Computed values

With transition-state theory on ωB97M-V//r2SCAN+rVV10 with a CCSD(T) cluster correction, we obtain for the reaction O-H* + InMe3 → O-InMe2* + CH4 (first ligand exchange) on SiO$_2$(101) surface (α-cristobalite) bearing 4.9 OH/nm² as single silanols (1.63 nm² cell) (remark: r2SCAN+rVV10 missed its lab check on barriers) a log10[k(300 °C)/s⁻¹], starting from the adsorbed state of 6.2 and a log10[k(400 °C)/s⁻¹], starting from the adsorbed state of 7.1.
Calculations on the reaction Ge (second layer) + Si (top layer) → Ge (top layer) + Si (second layer) (direct exchange between the top two layers; the two bonded atoms swap places directly, with no adatom or vacancy to help) on hydrogen-covered silicon (001)-2×1 surface with its in-plane lattice parameter changed by −1.5% (2.29 nm² cell) with transition-state theory on rev-vdW-DF2//r2SCAN+rVV10 (remark: not checked against measurements; a spin crossing wasn't calculated; a structure isn't fully relaxed; its electronic state is in doubt) yield a log10(k/s⁻¹) at 400 °C of -9.8, a log10(k/s⁻¹) at 600 °C of -4.3, a log10(k/s⁻¹) at 800 °C of -0.8 and a log10(k/s⁻¹) at 1000 °C of 1.5.
Calculations on the reaction SnH4(g) → SnH3* + H* (dissociative adsorption) at two bonded surface atoms (bare Si and bare Si) on H-covered Si(110) surface, apart from the reacting sites (1.25 nm² cell) with transition-state theory on HSE06-D3(BJ)//r2SCAN+rVV10 with a CCSD(T) cluster correction (remark: r2SCAN+rVV10 missed its lab check on barriers) yield a log10[k(1000 °C)/s⁻¹], starting from the adsorbed state of 11.6.